r²SCAN gives defect chalcopyrite MnGa₂S₄ (100) (a half-occupied layer of S termination above a half-occupied layer of S and MnGa₂) an occupied surface-state energy referenced to the valence band top of 0.75 eV and a mean in-plane tensile surface stress of -0.1 N/m.
r²SCAN gives the (210) face of hashemite (BaCrO₄) (O termination above O and BaCrO₂) an occupied surface-state energy referenced to the valence band top of 0.57 eV and a mean in-plane tensile surface stress of 1.1 N/m.
r²SCAN+U predicts that monoclinic Ba₂VO(PO₄)₂ (110) (C2/c) (O termination above O and BaO) has an occupied surface-state energy referenced to the valence band top of 0.30 eV and a mean in-plane tensile surface stress of -0.2 N/m.
r²SCAN+rVV10 predicts that monoclinic HfSe₂S (100) (P2₁/m) (Se termination above S) has an occupied surface-state energy referenced to the valence band top of 0.16 eV and a mean in-plane tensile surface stress of -0.2 N/m.
r²SCAN gives orthorhombic La₃NbO₇ (011) (C222₁) (O termination above O and O) an occupied surface-state energy referenced to the valence band top of 0.19 eV and a mean in-plane tensile surface stress of 1.4 N/m.
r²SCAN predicts that the (130) surface of LiO3 (Imm2) (ending in O over LiO) has an occupied surface-state energy referenced to the valence band top of 0.23 eV and a mean in-plane tensile surface stress of -0.2 N/m.
r²SCAN gives the (100) surface of Ba2Gd(BO3)2Cl (P21/m) (ending in O over Ba) an occupied surface-state energy referenced to the valence band top of 0.36 eV, an energy of the lowest unoccupied surface state below the CBM of 0.13 eV and a mean in-plane tensile surface stress of 0.8 N/m.
r²SCAN+rVV10 gives the (110) surface of C10H10N8Ni (P-1) (ending in H over half a plane of C6H4N6, C, HN, C, H, Ni, H, N, CHN, H, CH, C3HN2, C3HN2, CH, H, CHN, N, H, Ni, H, C, HN, C, H, C6H4N6, H, C and N) an occupied surface-state energy referenced to the valence band top of 0.35 eV, an energy of the lowest unoccupied surface state below the CBM of 0.26 eV and a mean in-plane tensile surface stress of 0.1 N/m.
r²SCAN gives α-Cu₂P₂O₇ (10-1) (O termination above O (out of CuO), O (out of PO), P (out of PO), Cu (out of CuO) and O) an occupied surface-state energy referenced to the valence band top of 0.27 eV, an energy of the lowest unoccupied surface state below the CBM of 0.15 eV and a mean in-plane tensile surface stress of 0.5 N/m.
r²SCAN+U predicts that the (01-1) surface of NaMn2H2Si3BO11 (P-1) (ending in O over H (out of HO), O, H, O (out of HO) and SiO) has an occupied surface-state energy referenced to the valence band top of 0.17 eV, an energy of the lowest unoccupied surface state below the CBM of 0.56 eV and a mean in-plane tensile surface stress of 0.5 N/m.
r²SCAN gives tetragonal La₂MoO₆ (101) (I4₁/acd) (O termination above a half-occupied layer of O, La and Mo) an occupied surface-state energy referenced to the valence band top of 0.23 eV and a mean in-plane tensile surface stress of 0.4 N/m.
r²SCAN predicts that the (11-1) surface of LaSc3(BO3)4 (C2/c) (ending in 3 O over ScO) has an occupied surface-state energy referenced to the valence band top of 0.48 eV, an energy of the lowest unoccupied surface state below the CBM of 0.11 eV and a mean in-plane tensile surface stress of 1.3 N/m.
r²SCAN+rVV10 predicts that the (100) surface of K2ReOCl5 (Pnma) (ending in half a plane of O2Cl2 over Re, 2 Cl, 2 K, Cl, 2 Cl, Cl, 2 K, 2 Cl, Re and O2Cl2) has an occupied surface-state energy referenced to the valence band top of 0.11 eV and a mean in-plane tensile surface stress of 0.1 N/m.
r²SCAN gives hexagonal Sc₂O₂S (10-12) (P6₃/mmc) (Sc termination above O) an occupied surface-state energy referenced to the valence band top of 0.70 eV, an energy of the lowest unoccupied surface state below the CBM of 1.13 eV and a mean in-plane tensile surface stress of -0.2 N/m.
r²SCAN gives cubic Mg(NO₃)₂ (111) (Pa-3) (3 O termination above N₃O₃) an occupied surface-state energy referenced to the valence band top of 0.23 eV, an energy of the lowest unoccupied surface state below the CBM of 0.28 eV and a mean in-plane tensile surface stress of 0.2 N/m.
r²SCAN gives the (201) surface of calcium ferrite-type MgAl2O4 (Pnma) (ending in Al over O) an occupied surface-state energy referenced to the valence band top of 0.98 eV, an energy of the lowest unoccupied surface state below the CBM of 1.06 eV and a mean in-plane tensile surface stress of 3.8 N/m.
r²SCAN predicts that double perovskite NaNd₂IrO₆ (010) (O termination above O) (remark: 4f levels left out) has an occupied surface-state energy referenced to the valence band top of 0.14 eV and a mean in-plane tensile surface stress of -0.3 N/m.
r²SCAN predicts that tetragonal CaB₂C₂ (101) (I4/mcm) (B termination above C) has an occupied surface-state energy referenced to the valence band top of 0.11 eV and a mean in-plane tensile surface stress of -0.2 N/m.
r²SCAN+U gives orthorhombic MnSc₂TeO₈ (021) (Cmmm) (a half-occupied layer of O termination above a half-occupied layer of TeO₂, a half-occupied layer of O and Sc) an occupied surface-state energy referenced to the valence band top of 0.10 eV and a mean in-plane tensile surface stress of 0.7 N/m.
r²SCAN+U gives monoclinic CaNiH₃BP₂O₁₀ (10-1) (C2/c) (O (out of 3 O) termination above PO, H, 2 O (out of 3 O) and O) an occupied surface-state energy referenced to the valence band top of 1.21 eV, an energy of the lowest unoccupied surface state below the CBM of 0.52 eV and a mean in-plane tensile surface stress of 0.0 N/m.
r²SCAN gives monoclinic La₂ScRhO₆ (010) (P2₁/c) (2 O termination above La) an occupied surface-state energy referenced to the valence band top of 0.11 eV, an energy of the lowest unoccupied surface state below the CBM of 0.96 eV and a mean in-plane tensile surface stress of 0.4 N/m.
r²SCAN gives orthorhombic SrSi₆N₈ (110) (Imm2) (a half-occupied layer of Sr termination above N) an occupied surface-state energy referenced to the valence band top of 0.18 eV, an energy of the lowest unoccupied surface state below the CBM of 0.63 eV and a mean in-plane tensile surface stress of -1.0 N/m.
r²SCAN predicts that the (221) surface of LaCuO3 (Pm-3m) (ending in half a plane of CuO2 over LaO) has an occupied surface-state energy referenced to the valence band top of 0.10 eV and a mean in-plane tensile surface stress of 0.7 N/m.
r²SCAN predicts that orthorhombic Cu₂ZrF₈ (011) (I222) (F termination above CuF) has an occupied surface-state energy referenced to the valence band top of 1.03 eV and a mean in-plane tensile surface stress of -0.1 N/m.